Simulation summary

At the DFT-PBEsol level, CaTi2S5 (C2) shows a formation energy from the elements of -1.4 eV atom⁻¹.
According to DFT-PBEsol, BaSrAlNbO6 (F-43m) (remark: doubtful) has an effective mass of electrons of 0.90 m0.
According to DFT (LDA), Nb2MoAu (Fm-3m) has a volume per atom of 17 Å^3/atom.
According to DFT-r2SCAN, Sr2Bi2O7 (Imma) (ε_biax = +1% in the (010) plane, all other strains zero) has an E_strained − E_unstrained of 2.519 meV per atom and a ⟨σ∥⟩ (tension positive) of 2.603 GPa.
At the DFT (LDA) level, Sr4SnSe5 (R-3m) shows an effective mass of electrons of 0.28 m0.
According to DFT-PBEsol, SrSnF6 (R-3) (remark: without LO-TO splitting) has a highest phonon wavenumber at q = 0 (without LO–TO splitting) of 565 1/cm.
According to DFT-PBEsol, In4B2As3Sb3 (P3m1) has a bulk modulus K of 53 GPa.
At the DFT-HSE06 level, Li2MnSnSe4 (I-4) ((001)-plane biaxial strain: +3%) shows a computed electronic band gap of 2.5 eV. As measured, unstrained Li2MnSnSe4 (orthorhombic) has a band gap of 2.03 eV.
According to DFT-HSE06, Pb6ZnSTe6 (R3m) (remark: doubtful: two programs disagree under PBEsol) has a c-axis lattice parameter of 78.49 Å.
According to DFT-r2SCAN, La2AgAuIn2Ga4 (C2) ((001)-plane biaxial strain: +1.6%) has a length of lattice vector a of 6.335 Å, a b lattice parameter of 11.53 Å, a c-axis lattice parameter of 6.191 Å, a density of 8.018 g cm⁻³, a mean nearest-neighbour distance of 2.742 Å and a shortest center-to-vertex distance in the Au coordination polyhedron of 2.514 Å.
According to DFT (LDA), Be2PN3 (Cmc2_1) has an effective mass of electrons of 0.56 m0.
According to DFT-r2SCAN, CaPtSn (P4/nmm) has a formation energy from the elements of -0.8 eV atom⁻¹.
According to DFT-r2SCAN, LaAuZnGa2 (I-4m2) has a wavenumber of the lowest-lying optical phonon at the Brillouin zone centre (negative if imaginary) of 36.61 1/cm.
According to DFT-PBEsol, HfNbCN (Pmma) has an electron-phonon resistivity at 300 K of 29 micro-ohm cm.
According to PBE0, Y2CBr2 (R-3m) has a computed electronic band gap of 2.3 eV.
At the DFT-r2SCAN level, Ti2ZnAl3 (R-3m) shows a formation energy from the elements of -0.4 eV atom⁻¹.